According to r2SCAN+SOC, the (11-20) surface of CePdSb (P63/mmc) (4.6 Å film) has an ionization potential of 4.11 eV.

At the PBEsol level, Ga₂InB₂P₅ (R3m, no. 160) (remark: without LO-TO splitting) shows a highest zone-center phonon of 719 cm-1.

According to OFR2, a neutral Nb-on-Fe antisite in Co₄FeNb (F4̄3m, no. 216) (24-site supercell) has a density of states within about 0.4 eV of the Fermi level of 1.321 states/eV per atom, a spin polarisation near the Fermi level of -41.78 %, a net spin moment of the cell of 20.95 μB and a largest spin moment on one atom of 2.621 μB.

According to SCAN, a neutral Sc vacancy defect (next to 1 P and 4 S) in Sc₈P₃S₄ (C2/m, no. 12) (30-site supercell) has a density of states within about 0.4 eV of the Fermi level of 0.380 states/eV per atom.

At the r2SCAN+rVV10 level, the lutetium scandate (100) surface (Pnma, no. 62) (11.3 Å slab) shows a surface energy of 1.71 J/m2.

According to HSE06, WNbCr2C3 (Cm) has a magnetic moment of 0.49 μB/atom.

According to PBEsol, ZnIrBa₂O₆ (Fm3̄m, no. 225) (remark: not the ground state) has a bulk modulus of 141 GPa.

According to r2SCAN, a slab cut parallel to the (001) plane of IrGeSe (around 14 Å in thickness, indices relative to the ordered structure's axes, outermost Se exchanged for Te) (remark: doubtful: the average over energy may be far from the value at the Fermi level itself, and can even change the other way) has a density of states within about 0.2 eV of the Fermi level of 0.248 states/eV per atom.

According to r2SCAN, AuNi (P4/nmm, no. 129) (remark: doubtful) has a spin polarisation near the Fermi level of -56.15 %.

According to optB88-vdW, the ZnPtSr (112̄0) surface (P6̄m2, no. 187) (10.8 Å slab) has a work function of 3.41 eV.

At the HSE06 level, a neutral Pt-on-W antisite in W2IrPt (P4/mmm) (36-atom cell) shows a density of states within about 0.4 eV of the Fermi level of 0.494 states/eV per atom.

According to PBEsol, Au₄Pd₂Sr (I4/mmm, no. 139) has a volume of 18.6 Å³/atom.

According to r2SCAN, Sn₃Ag₇Au₂ (Amm2, no. 38) has a lattice constant a of 9.625 Å, a lattice constant b of 3.058 Å and a lattice constant c of 15.91 Å.

At the MACE-MPA-0 (machine-learned potential) level, Pb3S2Te (C2/c) shows a lowest optical phonon at the zone centre (negative if imaginary) of -48.82 cm⁻¹.

According to LDA, a Sb atom occupying a Sn lattice site (next to 4 Sn and 2 Te) in Sn₃Te (P4/mmm, no. 123) (substitution level 1/24) (remark: doubtful: it includes the strain energy of another functional's geometry) has a substitution energy of 0.07 eV.

At the HSE06 level, Ga₃Au₄CaSr₂ (P4̄m2, no. 115) shows a density of states within about 0.4 eV of the Fermi level of 0.400 states/eV per atom.

According to SevenNet-0 (machine-learned potential), zinc tantalate (P4₂/mnm, no. 136) has a formation energy of -2.56 eV/atom.

At the r2SCAN level, an Ir atom occupying a Zn lattice site in gahnite (zinc aluminate) (substitution level 1/8) shows a net spin moment of the cell of 3 μB.

According to BEEF-vdW, the NiNb (101) surface (P4/mmm, no. 123) (13.2 Å slab) has a density of states within about 0.2 eV of the Fermi level of 1.128 states/eV per atom.

At the PBEsol level, a neutral H interstitial in tungsten tetraboride (P6₃/mmc, no. 194) (40-atom cell, W-rich growth conditions) shows a formation energy of 0.62 eV.

At the PBEsol level, the ordered In₀.₅Al₁.₅NP (112̄0) surface (P3m1, no. 156) (7.0 Å slab) shows an electron affinity of 4.15 eV.

At the HSE06 level, WMg₃N₄ (C2/m, no. 12) shows a density of 5.385 g/cm³, a mean distance to the nearest neighbour of 1.955 Å, a lattice constant a of 8.915 Å, a lattice constant b of 7.122 Å, a lattice constant c of 6.077 Å and a β of the conventional cell of 89.97 °.

According to AM05, Sc substituting for Y in Y2Co3ZnGe4 (C222) (1 in 6) (remark: doubtful: it includes the strain energy of another functional's geometry) has a substitution energy of 0.57 eV.

At the r2SCAN level, the nickel monoboride (110) surface (I4₁/amd, no. 141) (5.2 Å slab) shows a work function of 5.35 eV.